We ran r2SCAN on Ga_Hf defect near the interface between amorphous HfO2 and the amorphous In3GaZn2O8 beneath it (6-coordinated site (all O) in amorphous HfO2, 1.2 Å away from interface 2) (remark: one site in one model; a metastable level in HSE06; the same calculation in HSE06 missed its lab check) and found that its transition level above valence band of amorphous In3GaZn2O8 (0/-1) is 0.50 eV.